Task: estimate the mBEEF result for Bi2 Te3 (space group P-3m1) ((0001) plane strained biaxially by -1%).
Answer: CBM effective mass 0.13 m0
In experiments on unstrained Bi2 Te3 (tetradymite, R-3m), the electron mass is 0.58 m_e (density-of-states).

Q: What does DFT-LDA give for Cu2 Na1 S4 V1 (space group P-42m) (uniaxially strained by +2.4% along [110])?
A: The CBM effective mass is 2.51 m0.

Task: estimate the rMS-RPBEl result for As1 S1 (space group C2/c) (at p = 3 GPa) (remark: doubtful).
Answer: CBM effective mass 0.68 m0

Q: What does rev-vdW-DF2 give for Bi2 Cl8 S2 Zn3 (space group C2/m)?
A: The CBM effective mass is 0.71 m0.

Task: estimate the mBJ result for Cs2 O5 Sn2 (space group C2/m).
Answer: CBM effective mass 0.47 m0

Task: estimate the AM05 result for Al2 As2 Ga3 N3 (space group C2) ((001) plane strained biaxially by +3%).
Answer: CBM effective mass 0.11 m0

Q: What does HSE give for Ni1 O3 Se1 (space group Pnma) ((001) plane strained biaxially by -3%) (remark: not the ground state)?
A: The CBM effective mass is 1.18 m0.

Task: estimate the HISS result for C6H14O5 (space group C2) (at p = 3 GPa).
Answer: CBM effective mass 2.82 m0